An unsupported 1.24-nm-thick nanosheet with (111) faces, made of cubic Cu (space group Fm$\bar{3}$m) (6 atomic layers thick, top surface covered by an ordered hydrogen overlayer at 9 atoms nm⁻²) was studied in r2SCAN (remark: this method missed its lab check on elements' work functions), where its average work function of the top and bottom surfaces equals 4.84 eV. An unsupported 0.64-nm-thick nanosheet with (0001) faces, made of hexagonal Ru (space group P6$_3$/mmc) (3 atomic layers thick, top surface covered by an ordered oxygen overlayer at 7.9 atoms nm⁻²) was studied in r2SCAN (remark: this method missed its lab check on elements' work functions), where its average work function of the top and bottom surfaces equals 5.32 eV. Within RPBE//r²SCAN+rVV10, initially bare NiSi(010), in the setting Pnma, whose b is the shortest axis, after adsorbing 0.9 H per nm² (1.13 nm² cell) (remark: the starting surface has a lower form) is found to have a work function of 4.57 eV and a change in work function from the unmodified surface of 0.02 eV. Within PBEsol on rescaled r²SCAN geometries, an isolated [111] nanowire with a diameter of 0.86 nm, made of cubic Mo (space group Im$\bar{3}$m) (10 atoms in one repeat length) (remark: this method missed its lab check on elements' work functions) is found to have a work function of 4.14 eV.